{"compound": "Fe3SnC", "space_group": "Pm-3m", "system": "Sb substituting for Sn, 1 in 8", "method": "PBEsol+DMFT", "largest lasting moment of a d shell in the paramagnet [μB]": 0.622, "largest instantaneous moment of a d shell [μB]": 1.823}
{"compound": "K2VBr6", "space_group": "C2/m", "system": "(001) face, film 11.8 angstroms in thickness", "method": "PBEsol+DMFT", "largest lasting moment of a d shell in the paramagnet [μB]": 1.119, "largest instantaneous moment of a d shell [μB]": 1.741}
{"compound": "MnRh5", "space_group": "P4/mmm", "method": "PBEsol+DMFT", "largest lasting moment of a d shell in the paramagnet [μB]": 3.452, "largest instantaneous moment of a d shell [μB]": 3.662}
{"compound": "MoMn2Al", "space_group": "Fm-3m", "method": "PBEsol+DMFT", "largest lasting moment of a d shell in the paramagnet [μB]": 1.324, "largest instantaneous moment of a d shell [μB]": 2.428}
{"compound": "CaMnIn4Se8", "space_group": "R3m", "system": "Ga(In) defect (6-fold site), site fraction 1/8", "method": "PBEsol+DMFT", "largest lasting moment of a d shell in the paramagnet [μB]": 4.430, "largest instantaneous moment of a d shell [μB]": 4.478}
{"compound": "Hf2Co3NiSi4", "space_group": "P-4m2", "method": "PBEsol+DMFT", "largest lasting moment of a d shell in the paramagnet [μB]": 0.327, "largest instantaneous moment of a d shell [μB]": 1.361}
{"compound": "Fe2NiAl3", "space_group": "P4/mmm", "system": "Pb substituting for Al (next to 6 Al and 8 Fe), 1 in 12", "method": "PBEsol+DMFT", "largest lasting moment of a d shell in the paramagnet [μB]": 0.400, "largest instantaneous moment of a d shell [μB]": 1.672}
{"compound": "NbW3Se5Te3", "space_group": "P3m1", "method": "PBEsol+DMFT", "largest lasting moment of a d shell in the paramagnet [μB]": 0.267, "largest instantaneous moment of a d shell [μB]": 1.753}
{"compound": "Mn3Ga", "space_group": "P21/m", "system": "Al(Ga) defect, site fraction 1/8", "method": "PBEsol+DMFT", "largest lasting moment of a d shell in the paramagnet [μB]": 1.712, "largest instantaneous moment of a d shell [μB]": 2.552}
{"compound": "Fe7Co", "space_group": "Pmmm", "method": "PBEsol+DMFT", "largest lasting moment of a d shell in the paramagnet [μB]": 1.941, "largest instantaneous moment of a d shell [μB]": 2.414}
{"compound": "TiCr6P4", "space_group": "P-6m2", "system": "neutral H interstitial, 33-atom cell", "method": "PBEsol+DMFT", "largest lasting moment of a d shell in the paramagnet [μB]": 0.702, "largest instantaneous moment of a d shell [μB]": 2.051}
{"compound": "Ti5TaCo6", "space_group": "Cmmm", "system": "(010) face, film 12.5 angstroms in thickness", "method": "PBEsol+DMFT", "largest lasting moment of a d shell in the paramagnet [μB]": 0.501, "largest instantaneous moment of a d shell [μB]": 1.652, "mass enhancement of the quasiparticles": 1.633}
{"compound": "Hf3VC2As2", "space_group": "P3m1", "system": "H(i)^{0} defect, simulation box of 32 atoms", "method": "PBEsol+DMFT", "largest lasting moment of a d shell in the paramagnet [μB]": 0.216, "largest instantaneous moment of a d shell [μB]": 1.834}
{"compound": "NbS (niobium monosulfide)", "space_group": "P3m1", "method": "PBEsol+DMFT", "largest lasting moment of a d shell in the paramagnet [μB]": 0.111, "largest instantaneous moment of a d shell [μB]": 1.714}
{"compound": "inverse Heusler Fe2CoSi", "space_group": "F-43m", "system": "(110) face, film 7.8 angstroms in thickness", "method": "PBEsol+DMFT", "largest lasting moment of a d shell in the paramagnet [μB]": 2.509, "largest instantaneous moment of a d shell [μB]": 2.733}
{"compound": "MnPt7Ge2Bi2", "space_group": "I4/mmm", "system": "Mn(Ge)^{0} defect, simulation box of 24 atoms", "method": "PBEsol+DMFT", "largest lasting moment of a d shell in the paramagnet [μB]": 4.303, "largest instantaneous moment of a d shell [μB]": 4.371}
{"compound": "Ni2AuZn", "space_group": "Pmmn", "system": "(100) surface, 6.4 Å film", "method": "PBEsol+DMFT", "largest lasting moment of a d shell in the paramagnet [μB]": 0.384, "largest instantaneous moment of a d shell [μB]": 0.989, "mass enhancement of the quasiparticles": 2.253}
{"compound": "L12 PtNi3", "space_group": "Pm-3m", "system": "Sb substituting for Pt, 1 in 8", "method": "PBEsol+DMFT", "largest lasting moment of a d shell in the paramagnet [μB]": 0.304, "largest instantaneous moment of a d shell [μB]": 1.052}
{"compound": "Co2P2O7 (cobalt pyrophosphate)", "space_group": "P21/c", "system": "v(O)^{0} defect (site 3 of 4), simulation box of 44 atoms", "method": "PBEsol+DMFT", "remark": "not the ground state", "largest lasting moment of a d shell in the paramagnet [μB]": 2.917, "largest instantaneous moment of a d shell [μB]": 2.932}
{"compound": "Mn2Fe3", "space_group": "P4/mmm", "method": "PBEsol+DMFT", "largest lasting moment of a d shell in the paramagnet [μB]": 2.909, "largest instantaneous moment of a d shell [μB]": 3.280}
{"compound": "orthorhombic zinc silicon nitride", "system": "Fe(Si) defect, site fraction 1/8", "method": "PBEsol+DMFT", "largest lasting moment of a d shell in the paramagnet [μB]": 3.800, "largest instantaneous moment of a d shell [μB]": 3.933}
{"compound": "CoPt5Ni4", "space_group": "P4/mmm", "system": "Zn(Pt) defect (site 2 of 3), dopant: Zn, 20%", "method": "PBEsol+DMFT", "largest lasting moment of a d shell in the paramagnet [μB]": 1.264, "largest instantaneous moment of a d shell [μB]": 1.786}
{"compound": "Ba3ZrTi2O9", "space_group": "Amm2", "system": "v(O)^{0} defect (next to 2 Ti), simulation box of 30 atoms", "method": "PBEsol+DMFT", "largest lasting moment of a d shell in the paramagnet [μB]": 0.264, "largest instantaneous moment of a d shell [μB]": 1.295}
{"compound": "CoNi2Al2", "system": "thin (10-11)-oriented layer, thickness: approx. 9 Å, indexing: ordered cell", "method": "PBEsol+DMFT", "largest lasting moment of a d shell in the paramagnet [μB]": 0.378, "largest instantaneous moment of a d shell [μB]": 1.392, "mass enhancement of the quasiparticles": 1.700}